DFT results

| crystal | symmetry | case | method | remark | result |
|---|---|---|---|---|---|
| LuRhH6 | R-3m | - | HSE06 | - | ΔE_f -0.45 eV/atom |
| IrPTe | Pmn21 | - | GGA-PBEsol | - | Hill-averaged shear modulus G_H 91.50 GPa; Young's modulus (Voigt–Reuss–Hill average) 231.5 GPa; Voigt-Reuss-Hill Poisson ratio ν_VRH 0.265; longitudinal acoustic velocity (polycrystalline average) 5.287 km s⁻¹; v_t (polycrystal) 2.989 km s⁻¹ |
| In3Al2PAs4 | R3m | - | AM05 | - | harmonic mean of the directional hole effective masses 0.107 m0 |
| BeAg2SnTe2Se2 | C2 | - | r2SCAN+D3(BJ) | - | ΔE_f -0.31 eV/atom |
| HfHgS2 | R-3m | - | r²SCAN | - | ΔE_f -1.33 eV/atom |
| Cd3S2Se | R3m | - | GGA-PBEsol | - | calculated electronic band gap 0.65 eV |
| PbBr3 | C2/m | +1.12% [100]/[010] shear strain | rev-vdW-DF2 | without LO-TO splitting | highest Γ-point phonon frequency 214 1/cm |
| CaBiO2I | I4mm | - | DSH | - | calculated electronic band gap 3.34 eV |
| Cs2RbInI4 | P2/m | - | r²SCAN | doubtful | harmonic mean of the directional hole effective masses 1.525 m0 |
| ordered Hf0.5Zr0.5Ga | Amm2 | - | r²SCAN | - | average DOS within approximately ±0.2 eV of the Fermi level 0.508 states/eV per atom; mean Fermi velocity ⟨v_F⟩ 4.782 10⁵ m/s; intraband plasma frequency ω_p (isotropic average) 4.203 eV; bulk resistivity × MFP, directional mean 14.55 10⁻¹⁶ Ω m² |
| Zr2RuRh | Fm-3m | - | LDA | - | volume per atom 16.6 Å³ per atom |
| Y2PtCd | Fm-3m | - | PET-OMAD-S (machine-learned potential) | - | ΔE_f -0.76 eV/atom |
| ordered MgS0.75Te0.25 | Cm | - | GGA-PBEsol | - | calculated electronic band gap 1.83 eV |
| Mg2LaZnP3 | P63/mmc | - | GGA-PBEsol | - | harmonic mean of the directional hole effective masses 0.252 m0; Hill-averaged shear modulus G_H 35.58 GPa; Young's modulus (Voigt–Reuss–Hill average) 90.85 GPa; stiffness matrix element C11 135.1 GPa; stiffness matrix element C12 42.04 GPa |
| W3TaRh2 | Fmm2 | - | r2SCAN+SOC | doubtful: it includes the strain energy of another functional's geometry | ΔE_f 0.07 eV/atom |
| Sn3STe2Se3 | P1 | - | r2SCAN+D3(BJ) | doubtful: it relaxed to a cell whose proportions differ from the given one's by over 8% | Hill-averaged shear modulus G_H 17.23 GPa; Young's modulus (Voigt–Reuss–Hill average) 43.31 GPa; highest phonon frequency at q = 0 for the cell used in the calculation 279.2 1/cm; Voigt-Reuss-Hill Poisson ratio ν_VRH 0.257 |